MnCu3Al6 (P3m1), Hg substituting for Al (site 3 of 6), 1 in 24 by DFT (PBEsol) => density of states within about 0.4 eV of the Fermi level 0.366 states/eV per atom, spin polarisation near the Fermi level -37.14 %, largest spin moment on one atom 1.623 μB
Sr2RuPt3Ge4 (#115), Ag-on-Pt substitution (4-fold site), substituted fraction x = 1/9 by SOGGA11 => density of states within about 0.4 eV of the Fermi level 0.462 states/eV per atom
Ba2Zn4InGe3 (P-4m2), Si substituting for In, 1 in 4 by HSE03 => density of states within about 0.4 eV of the Fermi level 0.243 states/eV per atom
CuAgAl12 (#12) by GAM => density of states within about 0.4 eV of the Fermi level 0.362 states/eV per atom